Calculated properties

rev-vdW-DF2 gives the band of the O-H stretch of hydrogen-bonded OH bonded to Hf (one mode per cell) at the reacting site after the step O-H* + O-Hf(OH)3* → (O)2Hf(OH)2* + H2O (earlier: HfCl4 binds at O-H and loses Cl as HCl, then H2O replaces the grafted group's Cl with OH, releasing HCl (three times)) on (0001)-oriented α-Al2O3 with a hydroxylated surface (15.3 bridging OH sites/nm²) (simulation cell of 1.4 nm²) (remark: not checked against measurements; the product may have lower forms) an infrared intensity (per cell, field normal to the surface) of 19 km/mol.
r2SCAN on HSE06 geometries predicts that substitutional Mn in cubic diamond (C) (charge +1, spin 1, about C3v symmetry, nucleus: Mn with 12 C at 1.77 to 2.56 Å, part of the defect and with the most spin) has a net spin on the atom (in its Voronoi cell) of 2.058 electrons.
optB88-vdW//rev-vdW-DF2 predicts that the reaction Ti(N(CH3)2)4(g) + 2 SiH3N(CH3)2(g) → TiSi2(s) + 4 HN(CH3)2(g) + 2 CH3NCH2(g) + 2 H2(g) (remark: this method missed its lab check, putting depositions too far uphill) has an electronic reaction energy of 3.31 eV, a reaction free energy with each gas at 1 bar (200 °C) of 0.09 eV, a reaction free energy with each gas at 1 bar (300 °C) of -0.55 eV and a reaction free energy with each gas at 1 bar (400 °C) of -1.20 eV.
HSE06 ΔSCF gives an O atom (bonded to 1 Si at 1.60 Å and 1 Sb at 1.94 Å with an angle of 149°; bonded to the added Sb; 1.9 Å into the amorphous SiO2 from the interface) at a Si dangling bond (backed by two O and one Si) with Sb in place of the Si (charge 0; 1.7 Å into the amorphous SiO2 from the interface) in a stack of Si(110) with an overlayer of SiO2 (remark: atoms' shifts narrowly missed their lab check; one small model of the interface) a core-level O 1s binding-energy shift (relative to the mean line inside the amorphous SiO2 without the defect) of -1.67 eV.
r2SCAN gives an O atom (bonded to 2 Ga and 1 Zn; 2.91 Å from the defect) at an O vacancy holding one H (charge +1; as H on metal; the missing O was bonded to 1 Ga and 3 Zn; nearest metals Zn at 2.0 Å, Zn at 2.0 Å, Ga at 2.1 Å, Zn at 2.1 Å and Ga at 3.2 Å) in amorphous ternary oxide containing gallium and zinc in a mole ratio of 1 to 1 (remark: such values missed their lab check; a learned potential made the glass) a quadrupole coupling C_Q of ¹⁷O of 5.06 MHz and a field-gradient asymmetry η of 0.71.
HSE06 ΔSCF on r2SCAN+rVV10 geometries predicts that a surface O atom (bonded to 5 Mg, and to Ga of the adsorbate; 0.2 Å above the adsorbate-free surface's top heavy atom) beside intact adsorbed GaEt3 on bare MgO (100) substrate (adsorbate coverage of 0.71 per nm²) (remark: its lab check passed, but had no case like this) has a core-level O 1s binding energy (from the vacuum level of the adsorbate-free surface, calibrated to one measured line) of 534.22 eV and a core-level O 1s binding-energy shift (relative to the substrate's own line) of 0.52 eV.
r2SCAN gives an O atom (bonded to 3 In and 1 Ga; 2.53 Å from the defect) at an O vacancy (charge +2; the missing O was bonded to 3 In and 1 Ga; nearest metals In at 2.0 Å, In at 2.1 Å, Ga at 2.3 Å, In at 2.5 Å and Ga at 3.3 Å) in amorphous ternary oxide containing indium and gallium in a mole ratio of 1 to 1 (remark: not checked against measurements; a learned potential made the glass; without the cell's charged background, about 0.2 eV higher per unit of positive charge; with the core hole its sign may differ) an initial-state O 1s binding-energy shift (relative to its element's mean in the defect-free film) of -0.09 eV and an initial-state O 1s binding-energy shift (relative to the same atom without the defect) of 0.36 eV.
HSE06 predicts that V_Ga near the interface of an Al2O3 layer on the As-terminated In0.5Ga0.5As(001) surface (8.4 Å into the In0.5Ga0.5As from interface 2, lower As-terminated (001) In0.5Ga0.5As surface against Al2O3, 4 As nearest neighbours) (remark: one site in one model) has a net spin moment (charge state -3) of 0.00 μB and a shortest distance across the vacancy, As-As (charge state -3) of 3.53 Å.
optB88-vdW//rev-vdW-DF2 gives CH4* dissociation to CH3* + H* on the Ti5Si3(0001) surface exposing both Si and Ti (remark: not checked against measurements; the program warned about an electronic state) a reaction energy (each species adsorbed separately) of -1.79 eV.
r2SCAN+rVV10 gives a free-standing (001) film of 6 cation layers cut from polar orthorhombic (Pca21) ZrO2 (polar axis c, 1×2 cell, with 2 × (OH⁻ added on the positive face and H⁺ added on the negative face), doped with 1 Ca for Zr and 1 O vacancy per 53 Å² cell, dopants in the middle layers) (remark: not checked against measurements; includes a rearrangement of a face; sensitive to the arrangement of H; its sign can depend on which middle layer the dopants took) a change on doping in the vacuum-level step (polarization's positive face minus polarization's negative face) of -1.27 eV.
PBEsol on rescaled r2SCAN geometries predicts that the bound C–vacancy pair, with the vacancy on the Si site, in Si2Ta (P6222, no. 180) (C coordination: 5 Si + 5 Ta, vacancy E_f included, reference states: C (diamond) and pure Si) (remark: not checked against measurements) has a solution energy (without zero-point energy) of 3.52 eV.
r2SCAN on HSE06 geometries gives C_Si-Zr_Si in alpha-quartz O2Si (P3221, no. 154) (charge +1, spin 1/2, about C1 symmetry, nucleus: Zr with 4 O at 1.90 to 2.07 Å, part of the defect, 2.98 Å from the atom with the most spin) (remark: the isotropic part is numerically unsure by about 3 MHz; the isotropic part lacks core polarization; in a test radical the isotropic part was over 25% off the all-electron value) an isotropic ⁹¹Zr hyperfine coupling a of 0.76 MHz.
HSE06 gives interstitial Si in GeAsSe (Pnna) (remark: a lower state may be missing; a further charge may be stable; this method missed its lab check) a lowest stable charge of -2 e.
r2SCAN+rVV10 predicts that a surface Ge atom (bonded to 3 Ge, and to W of the adsorbate; 0.5 Å below the adsorbate-free surface's top heavy atom) beside intact adsorbed WF6 on bare Ge(100), with buckled dimers (p(2×2)) (coverage 0.78 per nm²) (remark: partly dissociated, with a bond stretched by over 18%) has a shortest bond length Ge-Ge of 2.43 Å, a longest bond length Ge-Ge of 2.45 Å and a bond length Ge-W (to the adsorbate) of 2.71 Å.
r2SCAN gives an O atom (bonded to 3 In at 2.04 to 2.12 Å) in amorphous ternary oxide containing indium and zinc in a mole ratio of 2 to 1 (quenched, defect-free, sample ID 6) (remark: such values missed their lab check; a learned potential made the glass) a quadrupole coupling C_Q of ¹⁷O of 5.12 MHz and a field-gradient asymmetry η of 0.50.
RPBE//r2SCAN+rVV10 predicts that the reaction Cd* + 2 F* + 2 Ga(NMe2)3(g) → Cd vacancy + Cd(NMe2)2(g) + 2 GaF(NMe2)2(g) at a top Cd atom (originally bonded to 7 F) on CdF2 (111) surface (cell area 1.50 nm²) (remark: r2SCAN+rVV10 missed its lab check on which materials etch) has an overall reaction energy per atom removed of 2.05 eV.
r2SCAN+rVV10 gives one N2 molecule in amorphous MgAl2O4 network (at one cell's bottleneck, in a ring of 5 Al, 1 Mg and 6 O atoms, centred 1.71 Å from the nearest atom of the undisturbed glass, closest contact N to O 2.21 Å, at the transition state) (remark: a learned potential made the glass; bonds of the glass change; the gas is partly an ion, which semilocal DFT favours; a lower path may be missing) a harmonic wavenumber of the guest with the glass held still (highest mode) of 2330 cm-1, a harmonic wavenumber of the guest with the glass held still (2nd highest mode) of 460 cm-1, a harmonic wavenumber of the guest with the glass held still (3rd highest mode) of 350 cm-1, a harmonic wavenumber of the guest with the glass held still (4th highest mode) of 310 cm-1 and a harmonic wavenumber of the guest with the glass held still (5th highest mode) of 220 cm-1.
rev-vdW-DF2 gives the reaction Si3H8* → SiH3SiHSiH3* + H* on Ni-terminated δ-Ni2Si(100) (axes b < a < c) precovered with 2.9 PF3 per nm² (1.05 nm² cell) (remark: this method missed its lab check on clean surfaces' barriers; the layer rearranges into a higher form than its reference, and a lower one may exist; an adsorbate has partly split; it may split as it lands) an activation barrier from the adsorbed reactant of 0.10 eV.
LAK on r2SCAN geometries predicts that an O atom (bonded to 2 In and 2 Zn; 3.32 Å from the defect) at an O vacancy (charge +2; the missing O was bonded to 1 In and 3 Zn; nearest metals Zn at 2.1 Å, Zn at 2.1 Å, In at 2.5 Å, Zn at 2.8 Å and In at 3.3 Å) in amorphous In-Zn oxide (In:Zn = 1:3) (remark: such values missed their lab check; a learned potential made the glass) has a quadrupole coupling C_Q of ¹⁷O of -2.42 MHz.
r2SCAN+rVV10 gives the reaction N-H* + Nb(OEt)5 → N-Nb(OEt)4* + EtOH (first ligand exchange) on β-Si3N4(0001) with 6.0 NH2 and 6.0 NH per nm² (1.50 nm² cell) a highest occupied level of the slab (after the step, with any gaseous product gone, relative to vacuum) of -4.32 eV, a lowest unoccupied level of the slab (after the step, with any gaseous product gone, relative to vacuum) of -1.49 eV and a change in the cell's outward dipole (after the step, with any gaseous product gone, from the surface before the step) of -0.06 e Å.
r2SCAN ΔSCF gives an O atom (of a hydroxyl; neighbours Ga at 1.85 Å (which has 4 O), Zn at 1.93 Å (4 O); H at 1.012 Å; 1.01 Å from the defect) at interstitial H (charge -1; as a hydroxyl; nearest metals Ga at 2.2 Å, Ga at 2.5 Å, Zn at 2.6 Å, Zn at 2.6 Å and Zn at 2.9 Å) in amorphous ternary oxide containing gallium and zinc in a mole ratio of 1 to 5 (remark: a learned potential made the glass; it may ionize in a larger cell; metals trap two of the electrons, and in HSE06 such forms are almost never as stable as charge +1; without the cell's charged background, about 0.2 eV higher per unit of positive charge) a core-level O 1s binding-energy shift (relative to its element's mean in the defect-free film) of 1.11 eV.
r2SCAN+rVV10//rev-vdW-DF2 gives the reaction Ru(dmpd)2* → Ru(CH3C(CH)CHC(CH2)CH3)(dmpd)* + H* on Ru(0001) precovered with 1.3 dmpd per nm² (1.59 nm² cell, dmpd: 2,4-dimethylpentadienyl) (remark: the same calculation in rev-vdW-DF2 missed its lab check on clean surfaces' barriers) an activation barrier from the adsorbed reactant of 0.31 eV and an energy of the transition state less that on the clean surface, both relative to the gas of 0.66 eV.
r2SCAN predicts that an O atom (bonded to 2 In and 1 Ga; to 3 In and 1 Ga without the defect; 2.90 Å from the defect) at an O vacancy (charge 0; the missing O was bonded to 2 In and 1 Ga; nearest metals In at 1.7 Å, In at 1.9 Å, Ga at 2.0 Å, In at 3.6 Å and In at 3.8 Å) in amorphous ternary oxide containing indium and gallium in a mole ratio of 2 to 1 (remark: not checked against measurements; a learned potential made the glass; with the core hole its sign may differ) has an initial-state O 1s binding-energy shift (relative to its element's mean in the defect-free film) of 0.11 eV and an initial-state O 1s binding-energy shift (relative to the same atom without the defect) of 0.06 eV.
r2SCAN+rVV10 gives a surface W atom (bonded to H, 2 O and 10 W; 1.1 Å below the adsorbate-free surface's top heavy atom) beside the adsorbed product of the step N2H4 → NHNH2* + H* (N2H4 dissociates at a bond to H) on W(110), with half a layer of O in threefold hollows (2×1) (coverage 0.88 per nm²) (remark: the product may have lower forms) a bond length W-H of 1.93 Å, a shortest bond length W-O of 2.04 Å, a longest bond length W-O of 2.10 Å, a shortest bond length W-W of 2.63 Å and a longest bond length W-W of 3.19 Å.
ωB97M-V/SMD//B3LYP-D4 gives the intermediate species in Al–N bond rupture via HCl attack on Al(OH)F(H2O)-NHAl(OH)2(H2O) (a molecular model of AlN) in aqueous medium (3 further explicit waters, etchant at 1 mol/L, its parts already together, a path on which the metal first binds the new group; at this point: with the bond whole and a new group other than water on the metal) a Al-N Wiberg bond order (bond to the leaving group) of 0.40, an intrinsic atomic orbital charge on the central Al of 1.36 e, an intrinsic atomic orbital charge on the leaving N of -1.05 e and a Al-Cl Wiberg bond order (new bond) of 0.60.
optB88-vdW//rev-vdW-DF2 gives the TaF* → Ta* + F* elementary step on the (110) facet of Al3Ta (Al termination, 9.3 C/nm² precoverage) (A = 1.4 nm²) (remark: this method puts whole depositions too far uphill; the surface itself rearranges; the layer rearranges into a lower form than its reference; an adsorbed state may be short-lived; the layer has a lower arrangement that the search missed; the search may have missed a lower arrangement of the layer; may include a further rebuilding of the surface) a reaction energy (each species adsorbed separately) of -0.69 eV.
r2SCAN predicts that Si_Hf-Cu_i in m-HfO2 (q = +1) has a Bader charge of O (mean over 2 atoms 1.6 Å from the defect's centre) of -1.43 e, a Bader charge of O (one atom 2.1 Å from the defect's centre) of -1.29 e, a Bader charge of O (one atom 2.4 Å from the defect's centre) of -1.47 e, a Bader charge of O (one atom 2.6 Å from the defect's centre, the lower in value of 2 sorts there) of -1.47 e, a Bader charge of O (one atom 2.6 Å from the defect's centre, the higher in value of 2 sorts there) of -1.30 e and a Bader charge of O (one atom 2.7 Å from the defect's centre) of -1.47 e.
r2SCAN ΔSCF on HSE06 geometries gives an O atom (bonded to 2 Al at 1.77 to 1.82 Å and 1 In at 2.32 Å; bonded to the added In; 1.8 Å into the amorphous Al2O3 from the interface) at In on Al's site (charge 0; 2.1 Å into the amorphous Al2O3 from the interface) in a stack of non-crystalline Al2O3 layer over a non-crystalline InGaZn4O7 underlayer (remark: atoms' shifts narrowly missed their lab check; one small model of the interface) a core-level O 1s binding-energy shift (relative to the same atom without the defect) of 0.40 eV.
HSE06 + one-dimensional multiphonon theory predicts that vanadium (V, which isn't a vacancy) on La's site in hexagonal La2O3 (P-3m1) (net spin 0 μB at charge +2 and 1 μB at charge +1) (remark: the host also self-traps holes; such values missed their lab check badly, and real capture can be far faster) has a direct multiphonon capture cross-section at 300 K (hole capture at charge +1) of 1.5e-19 cm², a direct multiphonon capture cross-section at 150 K (hole capture at charge +1) of 7.1e-21 cm², a direct multiphonon capture cross-section at 450 K (hole capture at charge +1) of 1.1e-18 cm², a direct multiphonon capture coefficient at 300 K (hole capture at charge +1) of 1.1e-12 cm³/s and an activation energy of the capture cross-section near 300 K (hole capture at charge +1) of 0.13 eV.
optB86b-vdW gives a 3-layer stack of α-In2Se3-type Ga2Se3 (fourfold side up) in AcBbA BaCcB CbAaC stacking (sites lettered from the bottom, anions in capitals) (remark: not checked against measurements; rough, as the gap is nearly or fully closed) a valence band maximum relative to the vacuum above of -4.027 eV and a conduction band minimum relative to the vacuum above of -4.122 eV.
PBEsol on rescaled r2SCAN geometries predicts that brittle cleavage parallel to the (111) crystallographic plane of AlP (F-43m, no. 216) (split across an interplanar gap of 2.37 Å, exposing aluminum on one face and phosphorus on the opposite face) (remark: not checked against measurements) has a peak traction (in rigid separation, estimated at r2SCAN's peak opening) of 20.8 GPa.
HSE06 gives N on O's site near the interface of amorphous HfO2 on amorphous InGa3Zn2O8 (2.3 Å into the amorphous InGa3Zn2O8 from interface 1, at a site bonded to 2 Ga + 1 In) (remark: one site in one model) a net spin moment (charge state +1) of 0.00 μB, a length of the N atom's shortest bond, to O (charge state +1) of 1.479 Å and an intrinsic atomic orbital (IAO) charge of the N atom (charge state +1) of -0.65 e.